DFT results

1. Si3Ge (P-4m2) containing 1.5×10²¹ Te atoms/cm³ in place of 12.5% of the Ge atoms, non-SOC calculation, ordered alloy host at its undoped r2SCAN lattice constants, periodic neutral impurity array: LAK on r2SCAN geometries (remark: not checked against measurements) ΔE_VBM (doped minus undoped, host cores aligned) -0.167 eV, remaining spectral weight at the top of the valence band 97 %, fraction of the valence band edge state on tellurium 5.0 %, ΔE_CBM (doped minus undoped, host cores aligned) -0.575 eV, remaining spectral weight at the bottom of the conduction band 76 %, tellurium character of the conduction band edge 12 %
2. crystalline InGaZnO4 (R3m) containing 4.9×10²⁰ cm⁻³ of substitutional Al on 4% of the In positions, layered Ga/Zn ordering, periodically repeated neutral impurities, r2SCAN lattice of the pure host crystal, spin-orbit coupling not included: LAK on r2SCAN geometries (remark: not checked against measurements) ΔE_VBM (doped minus undoped, host cores aligned) 0.001 eV, remaining spectral weight at the top of the valence band 99 %, fraction of the valence band edge state on aluminum 0.0 %, ΔE_CBM (doped minus undoped, host cores aligned) 0.003 eV, remaining spectral weight at the bottom of the conduction band 100 %, aluminum character of the conduction band edge 0.4 %
3. Si3Ge (P-4m2) with Sb on 3.12% of the Ge sites (3.8×10²⁰ cm⁻³), ordered alloy, periodic array of neutral dopants, at the undoped r2SCAN lattice, no spin-orbit coupling: TASK on r2SCAN geometries (remark: not checked against measurements) ΔE_VBM (doped minus undoped, host cores aligned) -0.023 eV, remaining spectral weight at the top of the valence band 100 %, fraction of the valence band edge state on antimony 1.2 %, ΔE_CBM (doped minus undoped, host cores aligned) -0.091 eV, remaining spectral weight at the bottom of the conduction band 97 %, antimony character of the conduction band edge 4.0 %
4. InGaZnO4 (R3m) with Sn on 11.1% of the Ga sites (1.4×10²¹ cm⁻³), crystal with Ga and Zn in separate layers, periodic array of neutral dopants, at the undoped r2SCAN lattice, no spin-orbit coupling: HSE06 on r2SCAN geometries (remark: not checked against measurements) ΔE_VBM (doped minus undoped, host cores aligned) -0.042 eV, remaining spectral weight at the top of the valence band 96 %, fraction of the valence band edge state on tin 0.1 %, ΔE_CBM (doped minus undoped, host cores aligned) -0.330 eV, remaining spectral weight at the bottom of the conduction band 98 %, tin character of the conduction band edge 5.8 %
5. 4H-SiC:P (P63mc, 1.56% of C sites, [P] = 7.6×10²⁰ cm⁻³), neutral dopant in a periodic supercell, hexagonal site with 4 Si neighbors, undoped r2SCAN lattice parameters, 3m site symmetry, without SOC: HSE06 on r2SCAN geometries (remark: not checked against measurements; another form is close in energy, and other methods may prefer it) ΔE_VBM (doped minus undoped, host cores aligned) -0.002 eV, remaining spectral weight at the top of the valence band 98 %, fraction of the valence band edge state on phosphorus 2.4 %, ΔE_CBM (doped minus undoped, host cores aligned) -0.099 eV, remaining spectral weight at the bottom of the conduction band 94 %, phosphorus character of the conduction band edge 1.8 %
6. 4H-SiC:P (P63mc, 1.56% of Si sites, [P] = 7.6×10²⁰ cm⁻³), r2SCAN cell dimensions of the dopant-free crystal, periodic neutral dopants, k site 4-fold coordinated by C, local point group 3m, spin-orbit effects excluded: TASK on r2SCAN geometries (remark: not checked against measurements; another form is close in energy, and other methods may prefer it) ΔE_VBM (doped minus undoped, host cores aligned) -0.023 eV, remaining spectral weight at the top of the valence band 98 %, fraction of the valence band edge state on phosphorus 0.3 %, ΔE_CBM (doped minus undoped, host cores aligned) -0.059 eV, remaining spectral weight at the bottom of the conduction band 97 %, phosphorus character of the conduction band edge 2.8 %
7. 1.0×10²¹ cm⁻³ Sb-doped SiC (polytype 4H, P63mc, Si-site dopant fraction 2.08%), neutral dopant in a periodic supercell, hexagonal site with 4 C neighbors, undoped r2SCAN lattice parameters, 3m site symmetry, without SOC: TASK on r2SCAN geometries (remark: not checked against measurements; another form is close in energy, and other methods may prefer it) ΔE_VBM (doped minus undoped, host cores aligned) -0.042 eV, remaining spectral weight at the top of the valence band 99 %, fraction of the valence band edge state on antimony 0.7 %, ΔE_CBM (doped minus undoped, host cores aligned) -0.086 eV, remaining spectral weight at the bottom of the conduction band 99 %, antimony character of the conduction band edge 7.3 %
8. R3m InGaZnO4 with 25% of the Ga atoms replaced by Ce (3.1×10²¹ cm⁻³), layered Ga/Zn ordering, periodically repeated neutral impurities, r2SCAN lattice of the pure host crystal, spin-orbit coupling not included: TASK on r2SCAN geometries (remark: not checked against measurements; dopant states pin the Fermi level, so the carrier count is an estimate) ΔE_VBM (doped minus undoped, host cores aligned) -0.041 eV, remaining spectral weight at the top of the valence band 88 %, fraction of the valence band edge state on cerium 0.4 %, minority-minus-majority spin splitting of the valence band maximum (VBM) 0.001 eV, ΔE_CBM (doped minus undoped, host cores aligned) -0.013 eV, remaining spectral weight at the bottom of the conduction band 58 %
9. R3m InGaZnO4 with 11.1% of the In atoms replaced by Ta (1.4×10²¹ cm⁻³), layered Ga/Zn ordering, periodically repeated neutral impurities, r2SCAN lattice of the pure host crystal, spin-orbit coupling not included: HSE06 on r2SCAN geometries (remark: not checked against measurements) ΔE_VBM (doped minus undoped, host cores aligned) 0.006 eV, remaining spectral weight at the top of the valence band 98 %, fraction of the valence band edge state on tantalum 0.1 %, ΔE_CBM (doped minus undoped, host cores aligned) -0.232 eV, remaining spectral weight at the bottom of the conduction band 97 %, tantalum character of the conduction band edge 2.1 %
10. N-substituted SiGe (F-43m, Si-site dopant fraction 6.25%, dopant concentration 1.5×10²¹ cm⁻³), non-SOC calculation, ordered alloy host at its undoped r2SCAN lattice constants, periodic neutral impurity array: r²SCAN (remark: not checked against measurements) ΔE_VBM (doped minus undoped, host cores aligned) -0.107 eV, remaining spectral weight at the top of the valence band 88 %, fraction of the valence band edge state on nitrogen 3.7 %
11. crystalline silicon (Fd-3m) with 7.7×10²⁰ cm⁻³ of boron impurities occupying 1.56% of the lattice sites, neutral dopants in a periodic supercell, undoped r2SCAN lattice parameters, without SOC: HSE06 on r2SCAN geometries (remark: not checked against measurements) ΔE_VBM (doped minus undoped, host cores aligned) 0.108 eV, remaining spectral weight at the top of the valence band 99 %, fraction of the valence band edge state on boron 2.2 %, ΔE_CBM (doped minus undoped, host cores aligned) 0.069 eV, remaining spectral weight at the bottom of the conduction band 100 %, boron character of the conduction band edge 0.6 %
12. hexagonal ZnO (P63mc) with Hf substituting for 2.78% of the Zn atoms (1.2×10²¹ cm⁻³), neutral dopants in a periodic supercell, undoped r2SCAN lattice parameters, without SOC: TASK on r2SCAN geometries (remark: not checked against measurements) ΔE_VBM (doped minus undoped, host cores aligned) 0.005 eV, remaining spectral weight at the top of the valence band 83 %, fraction of the valence band edge state on hafnium 0.1 %, ΔE_CBM (doped minus undoped, host cores aligned) -0.136 eV, remaining spectral weight at the bottom of the conduction band 99 %, hafnium character of the conduction band edge 1.4 %
13. zinc-doped GaAs (F-43m) with a dopant concentration of 6.9×10²⁰ atoms/cm³ (3.12% of the gallium replaced), neutral dopants in a periodic supercell, undoped r2SCAN lattice parameters, without SOC: HSE06 on r2SCAN geometries (remark: not checked against measurements) ΔE_VBM (doped minus undoped, host cores aligned) 0.095 eV, remaining spectral weight at the top of the valence band 98 %, fraction of the valence band edge state on zinc 1.5 %, ΔE_CBM (doped minus undoped, host cores aligned) 0.061 eV, remaining spectral weight at the bottom of the conduction band 97 %, zinc character of the conduction band edge 0.5 %
14. GaAs (F-43m) with Ge on 3.12% of the As sites (6.9×10²⁰ cm⁻³), periodic array of neutral dopants, at the undoped r2SCAN lattice, no spin-orbit coupling: LAK on r2SCAN geometries (remark: not checked against measurements) ΔE_VBM (doped minus undoped, host cores aligned) 0.131 eV, remaining spectral weight at the top of the valence band 94 %, fraction of the valence band edge state on germanium 6.3 %, ΔE_CBM (doped minus undoped, host cores aligned) 0.065 eV, remaining spectral weight at the bottom of the conduction band 94 %, germanium character of the conduction band edge 0.6 %
15. In2O3 (Ia-3) with Mo on 6.25% of the In sites (1.9×10²¹ cm⁻³), periodic array of neutral dopants, site beside 6 O, at the undoped r2SCAN lattice, site symmetry -3, no spin-orbit coupling: TASK on r2SCAN geometries (remark: not checked against measurements; another form is close in energy, and other methods may prefer it) ΔE_VBM (doped minus undoped, host cores aligned) -0.047 eV, remaining spectral weight at the top of the valence band 85 %, fraction of the valence band edge state on molybdenum 0.5 %, minority-minus-majority spin splitting of the valence band maximum (VBM) 0.019 eV
16. aluminum-doped β-Ga2O3 (C2/m) at a doping level of 6.3×10²⁰ cm⁻³ (1.67% of the gallium sites), uncharged dopants in a regular array, each next to 6 oxygen atoms, r2SCAN lattice as before doping, mirror-only site symmetry, SOC ignored: r²SCAN (remark: not checked against measurements; another form is close in energy, and other methods may prefer it) ΔE_VBM (doped minus undoped, host cores aligned) 0.006 eV, remaining spectral weight at the top of the valence band 100 %, fraction of the valence band edge state on aluminum 0.0 %, ΔE_CBM (doped minus undoped, host cores aligned) 0.016 eV, remaining spectral weight at the bottom of the conduction band 100 %, aluminum character of the conduction band edge 0.4 %
17. nitrogen-doped SiGe (F-43m) with a dopant concentration of 8.7×10²⁰ atoms/cm³ (3.7% of the silicon replaced), non-SOC calculation, ordered alloy host at its undoped r2SCAN lattice constants, periodic neutral impurity array: HSE06 on r2SCAN geometries (remark: not checked against measurements) ΔE_VBM (doped minus undoped, host cores aligned) -0.050 eV, remaining spectral weight at the top of the valence band 94 %, fraction of the valence band edge state on nitrogen 1.6 %, ΔE_CBM (doped minus undoped, host cores aligned) -0.016 eV, remaining spectral weight at the bottom of the conduction band 93 %, nitrogen character of the conduction band edge 2.9 %
18. ZnO in the P63mc structure containing 8.8×10²⁰ niobium impurities per cubic centimeter on 2.08% of the zinc lattice positions, periodic array of neutral dopants, at the undoped r2SCAN lattice, site symmetry m, no spin-orbit coupling: LAK on r2SCAN geometries (remark: not checked against measurements; another form is close in energy, and other methods may prefer it) ΔE_VBM (doped minus undoped, host cores aligned) -0.017 eV, remaining spectral weight at the top of the valence band 86 %, fraction of the valence band edge state on niobium 0.1 %, minority-minus-majority spin splitting of the valence band maximum (VBM) 0.002 eV, ΔE_CBM (doped minus undoped, host cores aligned) -0.015 eV, remaining spectral weight at the bottom of the conduction band 98 %
19. InGaZnO4 (R3m) with Zr on 25% of the Ga sites (3.1×10²¹ cm⁻³), crystal with Ga and Zn in separate layers, periodic array of neutral dopants, at the undoped r2SCAN lattice, no spin-orbit coupling: TASK on r2SCAN geometries (remark: not checked against measurements) ΔE_VBM (doped minus undoped, host cores aligned) -0.163 eV, remaining spectral weight at the top of the valence band 94 %, fraction of the valence band edge state on zirconium 0.6 %, ΔE_CBM (doped minus undoped, host cores aligned) -0.024 eV, remaining spectral weight at the bottom of the conduction band 91 %, zirconium character of the conduction band edge 1.6 %
20. ZnO (P63mc) with Ge on 2.78% of the Zn sites (1.2×10²¹ cm⁻³), periodic array of neutral dopants, at the undoped r2SCAN lattice, no spin-orbit coupling: TASK on r2SCAN geometries (remark: not checked against measurements) ΔE_VBM (doped minus undoped, host cores aligned) -0.019 eV, remaining spectral weight at the top of the valence band 87 %, fraction of the valence band edge state on germanium 0.0 %, ΔE_CBM (doped minus undoped, host cores aligned) -0.285 eV, remaining spectral weight at the bottom of the conduction band 94 %, germanium character of the conduction band edge 4.6 %
21. crystalline germanium (Fd-3m) with 8.1×10²⁰ cm⁻³ of aluminum impurities occupying 1.85% of the lattice sites, periodic dopants in charge state q = 0, undoped lattice parameters from r2SCAN, w/o SOC, CB edge taken as E_c(L): HSE06 on r2SCAN geometries (remark: not checked against measurements) ΔE_VBM (doped minus undoped, host cores aligned) 0.118 eV, remaining spectral weight at the top of the valence band 97 %, fraction of the valence band edge state on aluminum 1.7 %, ΔE_CBM (doped minus undoped, host cores aligned) 0.075 eV, remaining spectral weight at the bottom of the conduction band 97 %, aluminum character of the conduction band edge 0.6 %
22. Sb-substituted SiGe (F-43m, Ge-site dopant fraction 6.25%, dopant concentration 1.5×10²¹ cm⁻³), non-SOC calculation, ordered alloy host at its undoped r2SCAN lattice constants, periodic neutral impurity array: r²SCAN (remark: not checked against measurements) ΔE_VBM (doped minus undoped, host cores aligned) -0.083 eV, remaining spectral weight at the top of the valence band 99 %, fraction of the valence band edge state on antimony 4.9 %, ΔE_CBM (doped minus undoped, host cores aligned) -0.104 eV, remaining spectral weight at the bottom of the conduction band 98 %, antimony character of the conduction band edge 7.8 %
23. aluminum-doped SiGe (F-43m) with a dopant concentration of 8.7×10²⁰ atoms/cm³ (3.7% of the silicon replaced), non-SOC calculation, ordered alloy host at its undoped r2SCAN lattice constants, periodic neutral impurity array: HSE06 on r2SCAN geometries (remark: not checked against measurements) ΔE_VBM (doped minus undoped, host cores aligned) 0.166 eV, remaining spectral weight at the top of the valence band 94 %, fraction of the valence band edge state on aluminum 2.9 %, ΔE_CBM (doped minus undoped, host cores aligned) 0.060 eV, remaining spectral weight at the bottom of the conduction band 99 %, aluminum character of the conduction band edge 1.1 %
24. R3m InGaZnO4 with 11.1% of the Zn atoms replaced by Al (1.4×10²¹ cm⁻³), layered Ga/Zn ordering, periodically repeated neutral impurities, r2SCAN lattice of the pure host crystal, spin-orbit coupling not included: HSE06 on r2SCAN geometries (remark: not checked against measurements) ΔE_VBM (doped minus undoped, host cores aligned) -0.127 eV, remaining spectral weight at the top of the valence band 72 %, fraction of the valence band edge state on aluminum 0.1 %, ΔE_CBM (doped minus undoped, host cores aligned) -0.182 eV, remaining spectral weight at the bottom of the conduction band 100 %, aluminum character of the conduction band edge 0.7 %